Computed values

optB88-vdW//rev-vdW-DF2 gives CH₂CHC* → CHCHC* + H* on the Mo/Si-terminated (110) surface of tetragonal MoSi₂ (remark: not checked against measurements) a reaction energy (each species adsorbed separately) of 0.09 eV. RPBE//rev-vdW-DF2 gives the surface reaction CH₂CHCH₂(ads) + O(ads) → CH₂CHCH(ads) + OH(ads) on Mo(110) (remark: not checked against measurements) a reaction energy (each species adsorbed separately) of 0.76 eV.